Within r2SCAN+SOC, half-Heusler GeNiZr (space group #216) is found to have a calculated max. energy gap near E<sub>F</sub> of 0.807 eV and a calculated HOMO-LUMO gap of 0.807 eV.